Calculated properties

| crystal | case | functional | remark | result |
|---|---|---|---|---|
| elementary step chain-C6* → CCCC* + C2* over Ru(0001) | chain-C6: a chain of bare carbon atoms | rev-vdW-DF2 | - | TS bond distance of the cleaving C–C bond 2.02 Å; magnitude of the imaginary vibrational wavenumber at the saddle point, slab kept rigid 366 cm⁻¹; net QTAIM charge on the adsorbate in the transition state -1.87 e; change in forward activation energy on including zero-point energy -0.05 eV |
| the gas-phase ligand exchange TiI4 + Zn(C2H5)2 → Ti(C2H5)I3 + Zn(C2H5)I | - | transition-state theory with Eckart tunneling on PBE0-D3(BJ)//ωB97X-D3(BJ) | not checked against measurements; part of the path wasn't followed, so the barrier may be higher; overstated, as the saddle lies below the reactants | decadic logarithm of the reaction rate constant in cm³ per molecule per second at 100 °C in the high-pressure limit -14.2; decadic logarithm of the reaction rate constant in cm³ per molecule per second at 200 °C in the high-pressure limit -14.4; decadic logarithm of the reaction rate constant in cm³ per molecule per second at 300 °C in the high-pressure limit -14.6; decadic logarithm of the reaction rate constant in cm³ per molecule per second at 400 °C in the high-pressure limit -14.6 |
| hydroxylated (-111) surface of monoclinic HfO2, bearing 2.3 terminal and 2.3 bridging OH groups per square nanometre | reaction O-H* + Ru(EtCp)2 → O-Ru(EtCp)* + EtCpH (first ligand exchange), lateral cell area of 1.31 nm² | r²SCAN+rVV10 | the reference surface relaxed to a lower form | new Ru-O bond length in the product 1.88 Å |
| CH3CH(CH3)OH adsorbed on W(110) | - | r²SCAN+rVV10//rev-vdW-DF2 | the same calculation in rev-vdW-DF2 missed its lab check | adsorption energy, with more negative values meaning stronger binding -1.21 eV; formation energy w.r.t. CH4(g) + H2O(g) + H2(g) 1.17 eV |
| gaseous AlMe2(SiMe3) | name: dimethyl(trimethylsilyl)aluminium | binary-encounter-Bethe (BEB) theory on Hartree-Fock orbitals with an ωB97M-V threshold | not checked against measurements | total electron-impact ionization cross section at 10 eV 0.471 Å²; total electron-impact ionization cross section at 12 eV 1.25 Å²; total electron-impact ionization cross section at 15 eV 3.23 Å²; total electron-impact ionization cross section at 20 eV 8.58 Å²; total electron-impact ionization cross section at 30 eV 15.6 Å²; total electron-impact ionization cross section at 50 eV 20.9 Å² |
| hydroxylated α-quartz SiO2(0001) surface with a geminal silanol density of 9.7 OH/nm² | etch step (*O)SiF3 + HCl(g) → *OH + SiClF3(g) (HCl breaking the last Si-O back bond; once the site has reacted with 1 HF), A = 1.44 nm² per surface cell | r²SCAN+rVV10 | this method missed its lab check on barriers | E_a from the adsorbed state 1.59 eV; transition-state energy vs. reactants at infinite separation 1.29 eV; activation energy of the reverse reaction, measured from the adsorbed products 1.42 eV; overall barrier including desorption (largest rise from any state to a later one) 1.59 eV |
| surface decomposition of SiH2* to SiH* + H* on the Si termination of TiSi2(111) in the C54 phase | - | optB88-vdW//rev-vdW-DF2 | the same calculation in rev-vdW-DF2 missed its lab check; the surface itself rearranges | activation energy from the adsorbed reactant 0.46 eV |
| aqueous cleavage of the Si-O bond of SiF2-O in the ring SiF2O(SiH2O)3 (a cluster model of SiO2) by water | +3 explicit H2O, pure H2O, associative | LC-ωPBE-D3(BJ)/SMD//B3LYP-D4 | this method missed its lab check; the change with temperature is unreliable | log10 of the reaction rate per bond in 1/s from the Eyring equation for pure water at 80 °C 4.9; log10 of the reaction rate per bond in 1/s from the Eyring equation for pure water at 160 °C 4.8 |
| a-In–Ga–Zn–O with cation ratio In:Ga:Zn = 1:4:1 | O atom (bonded to 2 Ga and 2 Zn; 2.56 Å from the defect) at an O vacancy holding one H (charge +1; as H on metal; the missing O was bonded to 3 Ga; nearest metals Ga at 1.8 Å, Ga at 2.0 Å, Ga at 2.2 Å, Ga at 3.1 Å and Zn at 3.1 Å) | LAK on r²SCAN geometries | such values missed their lab check; a learned potential made the glass | ¹⁷O C_Q -2.31 MHz |
| aqueous-phase Si–Br bond breaking by F⁻ attack on a Si(SiH3)3–Br cluster representing silicon after halogen etching | 1 M etchant, 3 more waters treated explicitly, associative channel | ωB97M-V/SMD//B3LYP-D4 | this method missed its lab check | electronic energy of the pre-reaction complex with respect to the separated reactants -22.5 kJ/mol; ΔE_el(separated reactants → intermediate adduct) -111.9 kJ/mol; electronic energy of the product complex relative to the isolated reactants -114.3 kJ/mol |
| hydrogenated amorphous silicon carbide (a-SiC:H, 42 at.% H, Si40C44H60 cell) | reaction Si-H + HF → Si-F + H2 of one molecule with one Si-H bond, at one 1.49 Å bond picked for a low transition state, with the attacked Si bonded to H at 1.49, C at 1.85, C at 1.93 and C at 1.97 Å, and the leaving H to 1 Si, with the molecule beside it, before it reacts | r²SCAN+rVV10 | the glass is a bond-switching model | distance of the departing hydrogen atom from the attacked silicon atom 1.52 Å; Si–F_mol distance at the attacked Si 3.17 Å; F–H distance (F from the molecule, H the transferred atom) 0.95 Å; H(leaving)–H(transferred) distance 1.47 Å |
| gas-phase reaction RhI3 + SiH4 → RhHI2 + SiH3I | - | r²SCAN-D4//PBE0-D3(BJ) | not checked against measurements; a ground state's spin is unsure | ΔH(298 K) of reaction -2.7 kJ/mol |